Calculated properties

compound  space group  system  method  remark  result  expt.
dilithium oxide  Pnma  -  HSE  -  calculated width of the largest electronic gap close to E_F 7.485 eV; calculated electronic gap between occupied and empty levels 7.485 eV  Li2O (Fm-3m): band gap = 8.0 eV (single crystal)
dicalcium stannate  Pbam  Ge at the Sn position (Ge_Sn), 1 out of 8  r2SCANh  -  calculated width of the largest electronic gap close to E_F 4.325 eV; calculated electronic gap between occupied and empty levels 4.325 eV  undoped Ca2SnO4 (Pbam): band gap = 5.05 eV
AgRbCsSb  P21/m  neutral Rb monovacancy (V_Rb), simulation box of 32 atoms  DSH  doubtful: the k-mesh, or the interpolation on it, may be too coarse  calculated width of the largest electronic gap close to E_F 1.534 eV  -
Al6AsSb5  Pmm2  -  GGA-PBEsol  -  calculated width of the largest electronic gap close to E_F 0.787 eV; calculated electronic gap between occupied and empty levels 0.787 eV  -